Simulation summary

With SOGGA11, we obtain for AlInNiPd (F-43m) (remark: without LO-TO splitting) a highest zone-center phonon frequency of 198 cm-1.

Calculations on ordered NbW0.5Mo0.5 (F-43m) with SCAN yield a theoretical band gap of 0.00 eV.

Calculations on Lu3S2Te (P-3m1) with PET-OMat-S (machine-learned potential) yield an elastic constant C44 of 59.97 GPa, a Poisson's ratio (Hill average) of 0.327, a longitudinal speed of sound in a polycrystal of 3.784 km/s, a transverse speed of sound in a polycrystal of 1.918 km/s and an elastic Debye temperature of 228.3 K.

Calculations on Mg3O8Ti2Zn (R-3m) with r2SCAN meta-GGA yield a hole mass (harmonic mean over directions) of 1.524 m_e.

With PET-MAD-S 1.6+D3(BJ) (machine-learned potential), we obtain for Mg8SSeTe6 (Pm) (-2% [010] uniaxial strain) a lowest optical phonon at the zone centre (negative if imaginary) of 40.63 cm⁻¹.

Calculations on ScHfP2 (I41/amd) with PET-OMAD-S (machine-learned potential) yield a volume of 17.6 Å³/atom.

Calculations on MoS5Se5Ti4 (P3m1) with rVV10 (remark: without LO-TO splitting) yield a highest zone-center phonon frequency of 362 cm-1.

With r2SCAN-L, we obtain for CuSnY (P4/nmm) a volume of 22.1 Å³/atom.